- formation of Al(N(CH3)2)2* and Me-amd* from Al(N(CH3)2)2(Me-amd)* on an Al3Sc(111) slab terminated by aluminum and scandium, Me-amd: N,N'-dimethylacetamidinate: r²SCAN+rVV10//rev-vdW-DF2 (remark: the same calculation in rev-vdW-DF2 missed its lab check) activation barrier from the adsorbed reactant 0.44 eV, energy of the transition state relative to the gas-phase reactant -1.49 eV
- SiH2F* → SiHF* + H* on the Si-terminated (10-11) surface of hexagonal MoSi2: rev-vdW-DF2 (remark: this method missed its lab check; the surface itself rearranges; a pose with a barely broken bond is lower) activation barrier from the adsorbed reactant 0.02 eV
- carbon-depositing step CCC* → C2* + C* on the (10-15) face of ruthenium: RPBE//rev-vdW-DF2 activation barrier from the adsorbed reactant 1.00 eV
- elementary step CH3C(CH3)NCCH2* → CH3C(CH3)NC* + CH2* on NiSi(111) with mixed Ni/Si termination: optB88-vdW//rev-vdW-DF2 (remark: the same calculation in rev-vdW-DF2 missed its lab check) activation barrier from the adsorbed reactant 0.77 eV
- reaction Ru(acac)(CO)* → Ru(CO)* + acac* on Ru/Si-terminated CsCl-type RuSi(110), acac: acetylacetonate: RPBE//rev-vdW-DF2 (remark: the top lies below the separated reactants or products) activation barrier from the adsorbed reactant 0.77 eV
- the reaction Cu(hfac)2* → Cu(hfac)* + hfac* on Al-terminated θ-CuAl2(001) precovered with 2.7 C2H5 per nm², 1.83 nm² cell, hfac: hexafluoroacetylacetonate: r²SCAN+rVV10//rev-vdW-DF2 (remark: the same calculation in rev-vdW-DF2 missed its lab check on clean surfaces' barriers; the surface itself rearranges; it may split as it lands; DFT didn't follow the whole path) activation barrier from the adsorbed reactant 0.47 eV
- the reaction CH* → C* + H* on Si-terminated Mo3Si(110): optB88-vdW//rev-vdW-DF2 (remark: the same calculation in rev-vdW-DF2 missed its lab check) activation barrier from the adsorbed reactant 1.34 eV
- the reaction SiI3OCH(CH3)2* → SiI2OCH(CH3)2* + I* on Si-terminated C49-TiSi2(021) (axes a < c < b): rev-vdW-DF2 (remark: this method missed its lab check) activation barrier from the adsorbed reactant 0.01 eV, energy of the transition state relative to the gas-phase reactant -0.79 eV
- reaction Ni(EtCp)2* → Ni(EtCp)* + (EtCp)* on Ni-terminated δ-Ni2Si(100) (axes b < a < c): rev-vdW-DF2 (remark: this method missed its lab check; the path may rise further; only an estimate, as no saddle converged) activation barrier from the adsorbed reactant 0.74 eV, energy of the transition state relative to the gas-phase reactant -1.36 eV
- splitting of surface-bound HI into hydrogen and iodine adatoms on the (110) face of molybdenum precovered with 10.7 oxygen atoms per square nanometer, 1.12 nm² cell: optB88-vdW//rev-vdW-DF2 (remark: the same calculation in rev-vdW-DF2 missed its lab check on clean surfaces' barriers; the layer has a lower arrangement that the search missed; the saddle is mainly another motion than the bond's breaking) activation barrier from the adsorbed reactant 0.31 eV
- decomposition of surface-bound COH to surface-bound CO and hydrogen adatom on Ir(111): r²SCAN+rVV10//rev-vdW-DF2 (remark: the same calculation in rev-vdW-DF2 missed its lab check) activation barrier from the adsorbed reactant 1.15 eV
- the reaction SiCl2OC(CH3)(CHC(CH3)(O))* → SiClOC(CH3)(CHC(CH3)(O))* + Cl* on Si-terminated CoSi2(111): RPBE//rev-vdW-DF2 activation barrier from the adsorbed reactant 0.11 eV
- elementary step CH3NH* → CH3* + NH* on Ti5Si3(0001) with mixed Si/Ti termination: rev-vdW-DF2 (remark: this method missed its lab check; the program warned about an electronic state) activation barrier from the adsorbed reactant 0.84 eV
- decomposition of surface-bound CH3C(CH2)(CH3)N to surface-bound CH3C(CH3)N and CH2 on aluminum-terminated Al3Ta(110): r²SCAN+rVV10//rev-vdW-DF2 (remark: the same calculation in rev-vdW-DF2 missed its lab check) activation barrier from the adsorbed reactant 0.86 eV
- elementary step CH2C* → CH2* + C* on CoAl(110) with mixed Al/Co termination: optB88-vdW//rev-vdW-DF2 (remark: the same calculation in rev-vdW-DF2 missed its lab check) activation barrier from the adsorbed reactant 1.97 eV
- elementary step SiH4* + * → SiH3* + H* on tetragonal WSi2(112) with Si termination: optB88-vdW//rev-vdW-DF2 (remark: the same calculation in rev-vdW-DF2 missed its lab check) activation barrier from the adsorbed reactant 0.55 eV, energy of the transition state relative to the gas-phase reactant 0.27 eV
- reaction Rh(Me-amd)* → Rh* + Me-amd* on Rh(111), Me-amd: N,N'-dimethylacetamidinate: rev-vdW-DF2 (remark: this method missed its lab check; the saddle has no imaginary mode on a rigid slab) activation barrier from the adsorbed reactant 0.12 eV
- decomposition SiH3Cl* → SiH3* + Cl* over MnP-structured RhSi (011), Si termination, axes b < a < c: optB88-vdW//rev-vdW-DF2 (remark: the same calculation in rev-vdW-DF2 missed its lab check; the saddle is mainly another motion than the bond's breaking) activation barrier from the adsorbed reactant 0.01 eV, energy of the transition state relative to the gas-phase reactant -0.54 eV
- decomposition of surface-bound CH3N(CH3)CHCHN(CH3)CH3 to surface-bound CH3N(CH3)CHCN(CH3)CH3 and hydrogen adatom on Co(0001): rev-vdW-DF2 (remark: this method missed its lab check) activation barrier from the adsorbed reactant 0.38 eV, energy of the transition state relative to the gas-phase reactant -1.55 eV
- CH2CCHCCH2* dissociation to CH2CCHCCH* + H* on the NiAl(110) surface exposing both Al and Ni: r²SCAN+rVV10//rev-vdW-DF2 (remark: the same calculation in rev-vdW-DF2 missed its lab check) activation barrier from the adsorbed reactant 1.07 eV
- the reaction Al(N(CH3)2)3F* → Al(N(CH3)2)3* + F* on Al/Rh-terminated RhAl(110): optB88-vdW//rev-vdW-DF2 (remark: the same calculation in rev-vdW-DF2 missed its lab check) activation barrier from the adsorbed reactant 0.91 eV
- the reaction Mo(HI)N* → MoN* + HI* on Mo/N-terminated β-Mo2N(001): optB88-vdW//rev-vdW-DF2 (remark: the same calculation in rev-vdW-DF2 missed its lab check) activation barrier from the adsorbed reactant 0.34 eV
- decomposition of surface-bound CH3NCCH to surface-bound CH3N and CHC on aluminum-terminated RuAl(100): optB88-vdW//rev-vdW-DF2 (remark: the same calculation in rev-vdW-DF2 missed its lab check) activation barrier from the adsorbed reactant 1.16 eV
- the reaction TiCpCl* → TiCl* + (Cp)* on Al-terminated γ-TiAl(110): r²SCAN+rVV10//rev-vdW-DF2 (remark: the same calculation in rev-vdW-DF2 missed its lab check; the energy of spin polarization is rev-vdW-DF2's; the saddle has no imaginary mode on a rigid slab; the slab's lower magnetic state isn't used) activation barrier from the adsorbed reactant 1.94 eV